First-principles data

When the (100) surface of HfFe4Ge2 [P42/mnm] (3.5 Å film) is calculated with HSE06 hybrid DFT, the total magnetic moment per atom is 1.65 Bohr magnetons per atom.
When LaFeAl4 (001) [No. 51] (6.9-Å-thick slab) is calculated with r2SCAN meta-GGA, the total magnetic moment per atom is 0.37 Bohr magnetons per atom.
When Pt3Ni [Pmmm] is calculated with HSE06 hybrid DFT, the total magnetic moment per atom is 0.61 Bohr magnetons per atom.
When BaVRuO6 (11-20) [No. 149] (5.1-Å-thick slab) is calculated with GGA-PBEsol (remark: not the ground state), the total magnetic moment per atom is 0.11 Bohr magnetons per atom.